HSE gives tetragonal AgAlMg₄ (I422) a ΔHf of -0.07 eV per atom.

RPA@r2SCAN predicts that rhombohedral AgH₂K (R3m) has a ΔHf of 0.31 eV per atom.

Experiment gives InAsO4 (phase not stated) a formation enthalpy of -233.8 kcal/mol, or -1.69 eV/atom (298 K). MACE-MPA-0 (machine-learned potential) predicts that orthorhombic InAsO₄ (indium orthoarsenate) (Cmcm) has a ΔHf of -1.56 eV per atom.

r2SCAN+SOC gives monoclinic CdK₂S₃SiTe (Cm) a ΔHf of -0.98 eV per atom.

DFT-LDA gives hexagonal ordered Mo₀.₅W₀.₅C (P6₃/mmc) a ΔHf of -0.13 eV per atom.

PET-OMat-S (machine-learned potential) gives monoclinic GeI₂SSr₄ (P2/m) a ΔHf of -1.43 eV per atom.

LAK predicts that rhombohedral MoO₆SiSn₂ (R3) (remark: doubtful: it includes the strain energy of another functional's geometry) has a ΔHf of -2.01 eV per atom.

GGA-PBEsol predicts that hexagonal AuLuO₂ (P6₃/mmc) has a ΔHf of -2.22 eV per atom.

rVV10 gives trigonal NbPtS₆Sn (P3m1) a ΔHf of -0.67 eV per atom.

PET-OMAD-S (machine-learned potential) gives monoclinic CaLa₃Pd₂Zn₄ (C2) a ΔHf of -0.52 eV per atom.

DFT-LDA gives zincblende strontium monotelluride (remark: doubtful: it includes the strain energy of another functional's geometry) a ΔHf of -1.39 eV per atom.

r²SCAN predicts that PbSi3Ge8 (P1) has a ΔHf of 0.08 eV per atom.

PET-OMat-S (machine-learned potential) predicts that tetragonal ordered Mg₀.₅Cd₀.₅SnAs₂ (I4̄) has a ΔHf of -0.21 eV per atom.

PET-OMAD-S (machine-learned potential) predicts that tetragonal AlKSe₂ (I4/mcm) has a ΔHf of -1.10 eV per atom.

HSE predicts that tetragonal BaPdSi₂Sn (I4mm) has a ΔHf of -0.53 eV per atom.

SCAN predicts that AuGeAs (R3m) (remark: doubtful: it includes the strain energy of another functional's geometry) has a ΔHf of -0.06 eV per atom.

rMS-RPBEl predicts that cubic Ba₄OTe₃ (Pm3̄m) has a ΔHf of -1.74 eV per atom.

HSE gives tetragonal CuPt₅Zn₂ (I4/mmm) (remark: doubtful: it includes the strain energy of another functional's geometry) a ΔHf of -0.46 eV per atom.

GGA-PBEsol predicts that hexagonal Fe₃GaSn₂ (P6/mmm) has a ΔHf of -0.11 eV per atom.

PET-MAD-S 1.6 (machine-learned potential) gives monoclinic ordered Rb₁.₂₅K₀.₇₅S (Pm) a ΔHf of -1.25 eV per atom.

GGA-PBEsol predicts that InGa3PAs3 (Pmm2) has a ΔHf of -0.29 eV per atom.

DFT-LDA predicts that YNi2B2 (C2/c) (remark: doubtful: it includes the strain energy of another functional's geometry) has a ΔHf of -0.61 eV per atom.

GGA-PBEsol gives tetragonal Cd₃Mg₂Te₆Zn (P4̄m2) a ΔHf of -0.52 eV per atom.

r²SCAN predicts that orthorhombic ordered Zr₀.₅Hf₀.₅N (Pmmn) has a ΔHf of -2.00 eV per atom.

HSE gives HfNbGaC (P-3m1) a ΔHf of -0.76 eV per atom.

GGA-PBEsol predicts that LaScAu2O6 (P2/m) has a ΔHf of -1.74 eV per atom.

PBEsol+D3 predicts that tetragonal Ag₂Al₂Sr (I4/mmm) (remark: doubtful: it includes the strain energy of another functional's geometry) has a ΔHf of -0.28 eV per atom.

r²SCAN predicts that orthorhombic As₂BaPd (Cmcm) has a ΔHf of -0.93 eV per atom.

HSE gives tetragonal AgCuIr₂ (P4/mmm) a ΔHf of 0.55 eV per atom.

r²SCAN predicts that cubic Ag₃Te₄V (P4̄3m) has a ΔHf of -0.21 eV per atom.

r2SCAN+D3(BJ)-ATM gives tetragonal Au₂BaO₂ (I4₁/amd) a ΔHf of -1.28 eV per atom.

r²SCAN gives tetragonal AlMoTi₄ (P4/mmm) a ΔHf of -0.17 eV per atom.